DFT results

SevenNet-0+D3(BJ) (machine-learned potential) run on monoclinic SrHfTaNbO8 (space group Cm) (remark: doubtful: the cell and its end members may not have kept one structure) finished: ΔH_mix relative to SrHfTa2O8 (Cm) and SrHfNb2O8 (Cm) = 0.915 meV per atom